{"compound": "amorphous SiO2 film surface with an areal OH density of 4.1/nm²", "system": "(cyclopentadienyl)trimethoxohafnium adsorbed on a full inhibitor layer of (dimethylamino)trimethylsilane (bound by SiMe3(NMe2) + H* → SiC3H9* + C2H7N; 2.8 per nm²), less one molecule per cell,, 1.45 nm² supercell", "method": "optB88-vdW//r²SCAN+rVV10", "remark": "not checked against measurements; one patch of a glass that a learned potential made; the slab has a lower form", "molecular adsorption energy (negative if bound) [eV]": -0.98}
{"compound": "clean (110) surface of tungsten", "system": "HfI4 adsorbed on a full inhibitor layer of butylphosphonic acid (bound by BuPO3H2 → PC4H10O3* + ½ H2; 5.4 per nm²), 1.48 nm² supercell", "method": "r²SCAN+rVV10", "remark": "not checked against measurements", "molecular adsorption energy (negative if bound) [eV]": -0.62}
{"compound": "clean (110) surface of molybdenum", "system": "H2O adsorbed on a full inhibitor layer of trimethoxy(propyl)silane (bound by Si(nPr)(OMe)3 → SiC5H13O2* + CH2O* + ½ H2; 2.0 per nm²), 1.54 nm² supercell", "method": "r²SCAN+rVV10", "remark": "this method missed its lab check on layers' densities and losses", "molecular adsorption energy (negative if bound) [eV]": -0.60}
{"compound": "amorphous Al2O3 film surface with an areal OH density of 7.2/nm²", "system": "H2 adsorbed on a full inhibitor layer of 1,2,4-triazole (bound by triazole + OH* → C2H2N3* + H2O; 2.7 per nm²), 1.11 nm² supercell", "method": "optB88-vdW//r²SCAN+rVV10", "remark": "r2SCAN+rVV10 missed its lab check on layers' densities and losses; one patch of a glass that a learned potential made; the slab has a lower form", "molecular adsorption energy (negative if bound) [eV]": -0.07}
{"compound": "TiN (100), bare", "system": "MoCl5 adsorbed on a full inhibitor layer of acetic acid (bound by AcOH → C2H3O2* + ½ H2; 5.6 per nm²), 1.78 nm² supercell", "method": "rev-vdW-DF2//r²SCAN+rVV10", "remark": "not checked against measurements; the adsorbed precursor is ionized, so this holds only at about one per cell", "molecular adsorption energy (negative if bound) [eV]": -1.46}
{"compound": "a-Si3N4 surface bearing 4.3 NH2 groups and 4.3 NH groups per nm²", "system": "RuO4 adsorbed on a full inhibitor layer of methanesulfonic acid (bound by MeSO3H + NH2* → CH3SO3* + NH3; 3.4 per nm²), less one molecule per cell,, 1.16 nm² supercell", "method": "rev-vdW-DF2//r²SCAN+rVV10", "remark": "not checked against measurements; one patch of a glass that a learned potential made; the slab has a lower form", "molecular adsorption energy (negative if bound) [eV]": -0.58}
{"compound": "amorphous HfO2 film surface with an areal OH density of 6.7/nm²", "system": "chlorotrimethylsilane adsorbed, 1.19 nm² supercell", "method": "HSE06-D3(BJ)//r²SCAN+rVV10", "remark": "not checked against measurements; one patch of a glass that a learned potential made", "molecular adsorption energy (negative if bound) [eV]": -1.03}
{"compound": "clean (111) surface of copper", "system": "dichlorobis(cyclopentadienyl)hafnium adsorbed on a full inhibitor layer of acetylacetone (enol) (bound by Hacac → C5H7O2* + ½ H2; 2.7 per nm²), less one molecule per cell,, 1.48 nm² supercell", "method": "rev-vdW-DF2//r²SCAN+rVV10", "remark": "not checked against measurements; the inhibitors move aside, over an unknown barrier", "molecular adsorption energy (negative if bound) [eV]": -0.84}